C2/m Pt3Si(10-1) on Pa-3 FeS2(100) by r²SCAN+rVV10 (remark: this method failed a lab check: work of separation) → ideal work of separation 1.61 J m⁻²
bilayer with WSTe on top of MoTeS by r²SCAN+rVV10 with HSE06 band edges (remark: unreliable, as it has next to no gap; this method failed a lab check: barrier for holes) → VBM of MoTeS relative to WSTe -1.151 eV
NaTmS<sub>2</sub>(0001)/TbPO<sub>4</sub>(100) by r²SCAN+rVV10 with HSE06 band edges (remark: 4f levels left out) → VBM of NaTmS<sub>2</sub> relative to TbPO<sub>4</sub> 4.24 eV, CBM of NaTmS<sub>2</sub> relative to TbPO<sub>4</sub> -0.50 eV
Ir(100)/ZnTe(100) by r²SCAN+rVV10 (remark: this method failed a lab check: work of separation) → ideal work of separation 2.93 J m⁻²
crystalline Pt3Ti on amorphous ZrO2 with 7 O/nm² between them by r²SCAN (remark: a learned potential made the glass) → vacuum work function of the separated metal slab 5.427 eV, work of separation W<sub>sep</sub> without relaxation 4.485 J m⁻²
R-3c Al2O3(0001) on R-3m TlErS2(0001) by r²SCAN+rVV10 → ideal work of separation 0.33 J m⁻², shortest distance across the interface 2.81 Å, interface dipole barrier 0.53 eV
monazite-type LaPO<sub>4</sub>(010)/In(101) interface by r²SCAN+rVV10 → interfacial distance 2.40 Å
Ta<sub>2</sub>Ni on top of GaAs(100) by r²SCAN → interfacial energy 0.77 J m⁻²
Co<sub>2</sub>B on top of GaN(0001) by r²SCAN with HSE06 band edges (remark: this method failed its lab check) → φ<sub>Bn</sub> 1.09 eV, φ<sub>Bp</sub> 2.06 eV
B-terminated aluminium diboride-type YB<sub>2</sub>(0001)/Sb(0001) interface by r²SCAN+rVV10 → interfacial distance 2.03 Å
interface between crystalline Zr<sub>3</sub>Nb and HfSiO<sub>4</sub>, with 7 O/nm² at the interface by r²SCAN with HSE06 band edges (remark: a learned potential made the glass; doubtful) → φ<sub>Bp</sub> 4.842 eV
AlSb/Al<sub>x</sub>Ga<sub>1−x</sub>Sb (x = 0.5625), (001) orientation, at the in-plane lattice constant of InP<sub>0.6875</sub>Sb<sub>0.3125</sub> by HSE06 + SOC → CBM of Al<sub>0.5625</sub>Ga<sub>0.4375</sub>Sb relative to AlSb 0.005 eV, VBM of AlSb relative to Al<sub>0.5625</sub>Ga<sub>0.4375</sub>Sb -0.201 eV, calculated E<sub>g</sub>(AlSb) 1.419 eV, calculated E<sub>g</sub>(Al<sub>0.5625</sub>Ga<sub>0.4375</sub>Sb) 1.224 eV
Nb on CdZnTe2(110) by r²SCAN → interfacial energy 0.71 J m⁻²
ML MoS<sub>2</sub> contacted by Pt(110) by r²SCAN+rVV10 with HSE06 band edges (remark: this method failed a lab check: a barrier's change between two contacts, against spectra) → φ<sub>Bn</sub> 0.871 eV, φ<sub>Bp</sub> 1.207 eV
MoSi<sub>2</sub> on top of GaAs(100) by r²SCAN → interfacial energy 2.16 J m⁻²
Ta<sub>2</sub>Si on top of Si(111), with C segregation by r²SCAN with HSE06 band edges (remark: this method failed its lab check) → φ<sub>Bn</sub> 0.51 eV, φ<sub>Bp</sub> 0.61 eV
orthorhombic perovskite BaTiO<sub>3</sub>(010)/TlCl(100) by r²SCAN+rVV10 with HSE06 band edges → VBM of BaTiO<sub>3</sub> relative to TlCl -2.01 eV, CBM of BaTiO<sub>3</sub> relative to TlCl -0.76 eV
Co<sub>2</sub>Si(100)/AgGaTe<sub>2</sub>(110) by r²SCAN+rVV10 (remark: this method failed a lab check: work of separation) → ideal work of separation 2.24 J m⁻²
anti-CdI2-type Ta<sub>2</sub>C(01−11)/Ni(111) interface by r²SCAN+rVV10 → interfacial distance 2.01 Å
Al<sub>x</sub>Ga<sub>1−x</sub>P (x = 0.25)/In<sub>x</sub>Al<sub>1−x</sub>P (x = 0.0625), (001) orientation, at the in-plane lattice constant of GaP by HSE06 + SOC → CBM of In<sub>0.0625</sub>Al<sub>0.9375</sub>P relative to Al<sub>0.25</sub>Ga<sub>0.75</sub>P -0.427 eV, VBM of Al<sub>0.25</sub>Ga<sub>0.75</sub>P relative to In<sub>0.0625</sub>Al<sub>0.9375</sub>P 0.351 eV, calculated E<sub>g</sub>(Al<sub>0.25</sub>Ga<sub>0.75</sub>P) 2.226 eV, calculated E<sub>g</sub>(In<sub>0.0625</sub>Al<sub>0.9375</sub>P) 2.150 eV
AlInP<sub>2</sub>(100) [zincblende (110)]/CdGeAs<sub>2</sub>(110), coincidence cell 2 by r²SCAN+rVV10 (remark: this method missed its lab check) → VBM of AlInP<sub>2</sub> relative to CdGeAs<sub>2</sub> -0.63 eV, CBM of AlInP<sub>2</sub> relative to CdGeAs<sub>2</sub> 1.05 eV
Sr<sub>x</sub>Ca<sub>1−x</sub>O (x = 0.6) on GaN by r²SCAN with hybrid band edges (remark: a learned potential made the glass; this method failed a lab check: barrier for electrons) → conduction-edge offset (Sr<sub>0.6</sub>Ca<sub>0.4</sub>O<sub>1</sub> minus GaN) 1.085 eV
interface between crystalline CuRe and Al<sub>2</sub>O<sub>3</sub>, with 2 O/nm² at the interface by r²SCAN with HSE06 band edges (remark: a learned potential made the glass; doubtful) → φ<sub>Bp</sub> 3.689 eV
interface between MnRu and Al<sub>2</sub>O<sub>3</sub> by r²SCAN with HSE06 band edges (remark: a learned potential made the glass; doubtful) → φ<sub>Bp</sub> 4.079 eV